* alpha-Al2O3 in R-3c, No. 167, chlorine–calcium complex (Cl_O–Ca_Al), charge +1, spin 1/2, about C1 symmetry, nucleus: Ca with 7 O at 2.09 to 2.86 Å and 1 Cl at 2.51 Å, part of the defect, 4.0 Å from the atom with the most spin: PBEsol on HSE06 geometries quadrupole coupling constant e²qQ/h of ⁴³Ca -5.03 MHz, spin density integrated over the atom's Voronoi cell 0.019 electrons
* m-HfO2, tungsten–calcium complex (W_Hf–Ca_Hf), charge -2, spin 1, about C1 symmetry, nucleus: Ca with 7 O at 2.20 to 2.42 Å, part of the defect, 3.29 Å from the atom with the most spin: DD-PBE0 on HSE06 geometries quadrupole coupling constant e²qQ/h of ⁴³Ca -1.87 MHz, spin density integrated over the atom's Voronoi cell 0.001 electrons
* cubic Y2O3 in Ia-3, No. 206, hafnium–calcium complex (Hf_Y–Ca_Y), charge +1, spin 1/2, on the Y site with 6 O at a mean 2.28 Å and the Y site with 6 O at a mean 2.28 Å, about C1 symmetry, nucleus: Ca with 6 O at 2.34 to 2.51 Å, part of the defect, 2.51 Å from the atom with the most spin: HSE quadrupole coupling constant e²qQ/h of ⁴³Ca -5.19 MHz, quadrupolar asymmetry parameter ηQ 0.31, spin density integrated over the atom's Voronoi cell 0.000 electrons, integrated s spin density inside the atomic PAW sphere -0.001 electrons, atomic d spin population ρd (PAW sphere) -0.001 electrons